Simulation summary

[transition-state theory on r2SCAN+rVV10] amorphous Al2O3 with 7.2 OH per nm², reaction O-H* + AlMe2(OiPr) → O-AlMe2* + iPrOH (AlMe2(OiPr) = isopropoxodimethylaluminium) at a full inhibitor layer of (dimethylamino)trimethylsilane (bound by SiMe3(NMe2) + H* → SiC3H9* + C2H7N; 2.7 per nm²), less one molecule per cell,, 1.11 nm² cell, gas at 10 Pa (remark: not checked against measurements; one patch of a glass that a learned potential made; the slab has a lower form; with estimated vibrations): log10 of the net rate per site in s⁻¹ at 150 °C, for this reaction in the absence of competing ones = 4.4, log10 of the net rate per site in s⁻¹ at 250 °C, for this reaction in the absence of competing ones = 4.3, log10 of the net rate per site in s⁻¹ at 350 °C, for this reaction in the absence of competing ones = 4.3
[r2SCAN on r2SCAN+rVV10 geometries] hydroxylated monoclinic ZrO2(-111), with 4.5 bridging OH per nm², N atom (bonded to H and 2 Si, and to Zr of the surface; donating an H bond to O) of intact adsorbed SiMe3(NHSiMe3), coverage 0.75 per nm² (remark: a bond of the surface opens): atoms-in-molecules (AIM) charge on N in the ground state = -1.99 e, Q_Bader of N (final state, incl. core-hole charge) = -1.60 e, extra electrons in the adsorbate's Bader volumes with the core hole relative to the ground state (overestimate of charge transfer) = 0.17
[a mean-field microkinetic model on r2SCAN+rVV10//rev-vdW-DF2 (worse than guessing on published processes)] thermal (plasma-free) ALD of Mo on Mo(110), MoO2F2 + CH3CH(CH3)OH chemistry, doses: 10 Pa for 2 s then 100 Pa for 10 s, with 5 s purges (remark: this model missed its lab check; saturation is unsure, as dense layers rebuild the surface; no growth of Mo; that may be false, as this functional puts deposition too far uphill): net Mo deposition per ALD cycle at 100 °C = 0.00 atoms/nm², net Mo deposition per ALD cycle at 200 °C = 0.00 atoms/nm²
[LAK on r2SCAN geometries] InGaZnO4 (amorphous), In atom (bonded to 5 O; 3.45 Å from the defect) at an O vacancy (charge 0; the missing O was bonded to 1 Ga and 2 Zn; nearest metals Zn at 1.6 Å, Ga at 1.7 Å, Zn at 1.8 Å, Zn at 2.7 Å and Zn at 3.3 Å) (remark: such values missed their lab check, which had only other elements; a learned potential made the glass): ¹¹⁵In quadrupolar coupling constant C_Q = -154 MHz
[binary-encounter-Bethe (BEB) theory on Hartree-Fock orbitals with an ωB97M-V threshold] gaseous BCl2(OiPr), name: dichloro(isopropoxy)borane (remark: not checked against measurements): total cross section for ionization by electron impact at 12 eV = 0.0956 Å², total cross section for ionization by electron impact at 15 eV = 1.17 Å², total cross section for ionization by electron impact at 20 eV = 4.64 Å², total cross section for ionization by electron impact at 30 eV = 10.1 Å², total cross section for ionization by electron impact at 50 eV = 14.9 Å², total cross section for ionization by electron impact at 70 eV = 16.1 Å²
[r2SCAN] MnP-type NiSi [Pnma], Ge on Si's site (remark: not checked against measurements): lowest eigenvalue of the elastic dipole tensor (positive for lattice expansion) = 3.0 eV, intermediate eigenvalue of the elastic dipole tensor (positive for lattice expansion) = 3.0 eV, largest principal value of the elastic dipole tensor (positive for lattice expansion) = 3.3 eV
[r2SCAN] In2O3 (amorphous), O atom (bonded to 4 In; 3.51 Å from the defect) at interstitial H (charge -1; as a hydroxyl; nearest metals In at 2.7 Å, In at 2.9 Å, In at 2.9 Å, In at 3.0 Å and In at 3.2 Å) (remark: such values missed their lab check; a learned potential made the glass; the structure isn't a minimum in HSE06; it may ionize in a larger cell; metals trap two of the electrons, and in HSE06 such forms are almost never as stable as charge +1; includes a lasting rearrangement of the glass): ¹⁷O quadrupolar coupling constant C_Q = 1.27 MHz, quadrupolar asymmetry parameter η_Q = 0.88
[r2SCAN ΔSCF on r2SCAN+rVV10 geometries] pristine NiAl(110), C atom (in CO; bonded to O, and to Ni of the surface) of reacted CO2 (split into O (on Al and Ni) and CO (on Ni)), at a coverage of 1.08/nm² (remark: not checked against measurements; other products may be lower): E_B(C 1s) + Φ(adsorbate-free surface) − E_B(C 1s of C bonded to 2 O in gas-phase CO2) = -6.63 eV, initial-state component of the C 1s XPS chemical shift with respect to C coordinated by 2 O in gaseous CO2, after addition of the adsorbate-free substrate's work function = -1.32 eV, C 1s binding-energy shift due to final-state effects, relative to carbon bonded to 2 oxygen atoms in gaseous CO2, after adding the work function of the surface without adsorbates = -5.31 eV
[harmonic transition-state theory on optB88-vdW//rev-vdW-DF2] surface reaction SiFI(ads) → SiF(ads) + I(ads) on C49-TiSi2(021) with Si termination (lattice parameters a < c < b) (remark: the same calculation in rev-vdW-DF2 missed its lab check on barriers; the saddle has no imaginary mode on a rigid slab; the surface itself rearranges; the barrier may be too low, as DFT didn't follow the whole path): decadic logarithm of the forward rate coefficient in s⁻¹ at 200 °C = 11.4, decadic logarithm of the forward rate coefficient in s⁻¹ at 300 °C = 11.6, decadic logarithm of the forward rate coefficient in s⁻¹ at 400 °C = 11.8, log10 of the backward rate constant in site⁻¹ s⁻¹ at 300 °C and unit coverages = 5.9
[ωB97M-V//ωB97X-D3(BJ)] gas-phase ion-pair formation e⁻ + PMe2(NCO) → PMe2⁺ + NCO⁻ + e⁻ (remark: not checked against measurements): thermodynamic energy threshold E_thr at 0 K = 8.19 eV
[HSE06-D3//r2SCAN+rVV10] CF3COOH on an unpassivated Si(100) wafer surface, p(2×2) with buckled dimers, coverage 0.85 per nm², reacted: split into C2O2F3 (on Si) and H (on Si), 1 O-H bond opened (remark: the same calculation in r2SCAN+rVV10 missed its lab check; other products may be lower): E_ads for reactive adsorption from the gas phase (negative if exothermic) = -2.64 eV
[r2SCAN] zincblende SiGe, P_Ge-P_Si pair, chemically ordered alloy, defect charge 0 (remark: such values missed their lab check; one k-point can split like atoms by about 0.3 eV; the frozen core may make Si's shifts 10 to 20% too large): Si 2p ΔBE (initial state, defective minus perfect crystal, 3-atom average at 3.0 Å from the defect center) = 0.27 eV, Si 2p ΔBE (initial state, defective minus perfect crystal, 3-atom average at 5.1 Å from the defect center) = -0.06 eV
[PBEsol ΔSCF on r2SCAN+rVV10 geometries] bare Pt(111), O atom (in ClMoO2; bonded to Mo) of the adsorbed product of the step MoO2Cl2 → MoO2Cl* + Cl*, coverage 0.94 per nm² (remark: its lab check passed, but had no case like this; the program warned about the relaxation's electronic state; the product may have lower forms): O 1s XPS peak position on a Fermi-referenced binding-energy scale calibrated with one measured line = 529.84 eV
[r2SCAN+rVV10//rev-vdW-DF2] the reaction Rh(Cp)* + O* → Rh* + cyclo[CH(O)CHCHCHCH]* on Rh(211) (remark: the same calculation in rev-vdW-DF2 missed its lab check; the saddle is only one stage's, and another may be higher; a much lower path may exist; DFT didn't follow the whole path; the slab's lower magnetic state isn't used): activation energy E_a (reference: reactants adsorbed separately) = 2.37 eV
[transition-state theory on r2SCAN+rVV10] Ge(001)-(2×1) with no spectator adsorbates around the reaction site, reaction PH2* → PH* + H* (decomposition of an adsorbed fragment; the group's H moves to a surface Ge atom that is two bonds from its site, and its P atom bonds to a surface Ge atom that is two bonds from its site) at the two atoms of one dimer (Ge-PH2 and Ge-H), surface supercell of 2.56 nm² (remark: this method missed its lab check on barriers; a bare dimer is flat rather than buckled in some state; a spin crossing wasn't calculated): common logarithm of the reaction rate constant over the barrier (s⁻¹) at T = 300 °C = 2.7, common logarithm of the reaction rate constant over the barrier (s⁻¹) at T = 400 °C = 4.2, common logarithm of the reaction rate constant over the barrier (s⁻¹) at T = 500 °C = 5.3
[a mean-field microkinetic model on RPBE//rev-vdW-DF2 (worse than guessing on published processes)] thermal atomic layer deposition of CoSi from CoCl2 followed by Si2H6 on the mixed Co/Si-terminated CoSi(100) surface, doses: 10 Pa for 2 s then 100 Pa for 10 s, with 5 s purges (remark: this model missed its lab check; growth from the precursor alone may be false; some by-products' volatility is assumed; self-limited growth, off the film's composition; the amount may depend on the film's assumed reach): net Co deposition per ALD cycle at 100 °C = 12 atoms/nm², net Si deposition per ALD cycle at 100 °C = 24 atoms/nm², net Co deposition per ALD cycle at 200 °C = 19 atoms/nm², net Si deposition per ALD cycle at 200 °C = 38 atoms/nm², net Co deposition per ALD cycle at 300 °C = 26 atoms/nm², net Si deposition per ALD cycle at 300 °C = 52 atoms/nm²
[HSE06-D3(BJ)//r2SCAN+rVV10] non-crystalline SiO2 with 4.1 surface OH groups per square nanometer, reaction O-H* + HfI4 → O-HfI3* + HI at a full inhibitor layer of bis(dimethylamino)dimethylsilane (bound by SiMe2(NMe2)2 + H* → SiC4H12N* + C2H7N; 2.1 per nm²), less one molecule per cell,, supercell area of 1.45 nm² (remark: not checked against measurements; an unconfirmed saddle; one patch of a glass that a learned potential made; the reference layer relaxed to a lower form; the slab has a lower form): apparent activation energy relative to the separated reactants = -0.47 eV, activation energy from the adsorbed state = 0.66 eV, E_TS(inhibited) − E_TS(uninhibited), each at its best site = 0.47 eV
[ωB97M-V/SMD//B3LYP-D4 with 12 explicit outer waters plus a DLPNO-CCSD(T) correction found without them] Sb(OH)3 + HF = SbF(OH)2(H2O) (aqueous) (remark: not checked against measurements, and ωB97M-V/SMD's mean absolute error on binding constants is 1.8 log units): decadic logarithm of K_eq at 25 °C = 2.3
[r2SCAN] non-crystalline In-Ga oxide of metal composition In:Ga = 3:1, O atom (bonded to 2 In and 1 Ga; 2.34 Å from the defect) at interstitial H (charge -1; as H on metal; nearest metals In at 1.8 Å, In at 2.0 Å, Ga at 2.8 Å, In at 3.0 Å and Ga at 3.7 Å) (remark: not checked against measurements; a learned potential made the glass; usually not the lowest form at this charge; without the cell's charged background, about 0.2 eV higher per unit of positive charge; with the core hole its sign may differ): initial-state O 1s core-level binding energy shift relative to the O average in the defect-free film = 0.08 eV, O 1s binding energy shift in the initial-state approximation, relative to the same atom without the defect = -0.41 eV
[r2SCAN+rVV10//rev-vdW-DF2] reaction of adsorbed SiH4 with adsorbed Cl to form adsorbed SiH3 and HCl on the Si-terminated (210) surface of TiSi (lattice constants b < c < a) (remark: not checked against measurements): ΔE_rxn (species adsorbed separately) = 1.17 eV
[r2SCAN+rVV10] pseudomorphic Ta film on Ir(110), 3 ML: work function = 4.09 eV, nearest-neighbor distance from the first layer to substrate Ir = 2.72 Å, net Bader charge per atom of the first layer = 0.91 e, magnitude of the Hirshfeld spin moment per top-layer atom = 0.41 μB, E_d − E_F of the surface layer = 0.96 eV
[scalar-relativistic ωB97M-V] Na–Si pair (neutral atoms, isolated), lowest-energy state found, zero impact parameter, as a function of c.m. collision energy (remark: not checked against measurements): turning-point distance for a collision energy of 1000 eV = 0.3535 Å, turning-point distance for a collision energy of 3000 eV = 0.2173 Å
[transition-state theory with Eckart tunneling on PBE0-D3(BJ)//ωB97X-D3(BJ)] the gas-phase ligand exchange Rh(C2H4)2Cp + AlH3 → RhH(C2H4)2 + AlH2Cp (remark: not checked against measurements): log10 rate constant (cm3 molecule-1 s-1, 100 °C, high-P limit) = -17.8, log10 rate constant (cm3 molecule-1 s-1, 200 °C, high-P limit) = -16.0, log10 rate constant (cm3 molecule-1 s-1, 300 °C, high-P limit) = -15.5, log10 rate constant (cm3 molecule-1 s-1, 400 °C, high-P limit) = -15.3
[PBEsol ΔSCF on r2SCAN+rVV10 geometries] pristine GaN(10-10), surface Ga atom (bonded to 3 N, and to N of the adsorbate; level with the adsorbate-free surface's top heavy atom; Ga-N 1.87 to 1.98 Å, Ga-adsorbate N 2.04 Å; one of 2 alike) beside the adsorbed product of the step Hf(NMe2)4 → Hf(NMe2)3* + NMe2*, at a coverage of 1.01/nm² (remark: its lab check passed, but had no case like this; its calibration, in a metal, may not carry over; the product may have lower forms): Ga 2p3/2 XPS peak position on a binding-energy scale zeroed at the adsorbate-free surface's vacuum level and calibrated with one measured line = 1121.55 eV
[PBE0-D3(BJ)//ωB97X-D3(BJ)] complex of TiH(CH3)Cl2 with AlH2Cl formed when Ti(CH3)Cl3 and AlH3 exchange ligands in the gas phase, singlet state (remark: not checked against measurements): H_rel (298 K, separated reactants as zero) = -97.3 kJ mol⁻¹
[r2SCAN] fcc Cu(111)/CsCl-type NiAl(110) interface, lower crystal first, 16:8 ratio of surface cells, max. strain 2.6%, 10° between close-packed directions of adjacent crystals (remark: an idealized interface): interlayer spacing between the lower Cu and the upper NiAl = 2.17 Å, nearest-neighbor Cu-Al separation between the lower Cu and the upper NiAl = 2.37 Å, nearest-neighbor Cu-Ni separation between the lower Cu and the upper NiAl = 2.36 Å
[LAK + Landauer transport] contact between two silicon-terminated (111) faces of fluorite-phase CoSi2 with 8.2 hydrogen atoms per square nanometer in between, lower layer first, close-packed directions parallel, aligned electrodes (remark: the same calculation in r2SCAN missed its lab check on sharp joins of pure metals; an idealized interface): Sharvin-corrected specific resistance = 2.69 fΩ m², ⟨R⟩, average electron reflection probability = 68.8 %, Landauer conductance per unit area = 0.2561 ×10¹⁵ S/m²
[r2SCAN] dinickel silicide (Ni2Si) [Pnma, #62], H_i center, lowest-energy site, H coordinated by 5 Ni and 1 Si: lowest of the three local vibrational mode energies of H (host atoms fixed) = 41 meV, H vibrational energy ħω (middle of three modes, frozen host lattice) = 89 meV, ħω_max of the three H modes (fixed host) = 159 meV
[r2SCAN+rVV10] a 5-layer stack of BN in Ab Bc Ca Ab Ba stacking, sites lettered from the bottom, anions in capitals (remark: not checked against measurements): mean electrostatic potential at the atomic positions in layer 5 referenced to that in layer 4 (bottom layer counted first) = -22.5 mV, charge transfer (CT) in electrons from lower layer 4 to upper layer 5 = 0.17 ×10¹² cm⁻²
[rev-vdW-DF2] cyclo[CH2CH2CH2CH2CH2]* on Si-terminated IrSi(011) (lattice axes b < a < c): ΔE_ZPE upon adsorption = -0.02 eV, q_Bader(ads) = -0.03 e, adsorption-induced work function change at a coverage of one adsorbate per 1.57 nm² = -0.21 eV, upper end of the adsorbate's harmonic vibrational spectrum = 2990 cm-1
[CCSD(T)//PBE0-D3(BJ)] the gas-phase reaction [ZnH(NH2)]2 → 2 ZnH(NH2) (remark: not checked against measurements): enthalpy change of dissociation at 298 K = 146.0 kJ mol⁻¹
[r2SCAN+rVV10] (0001) face of beta-Si3N4 bearing 6.0 fluorine atoms and 6.0 NH per square nanometer, ligand transfer F* + Sn(acac)2 → acac* + SnF(acac), which hands acac to a top Si atom (originally bonded to 3 N and 1 F), cell area 1.50 nm² (remark: this method missed its lab check on barriers; a lower path may exist): activation barrier relative to the adsorbed state = 2.06 eV, E_TS relative to the separated reactants = 1.33 eV, E_a,rev (from the adsorbed products) = 1.60 eV, highest overall barrier between any state and a later state, with the desorption step counted = 2.06 eV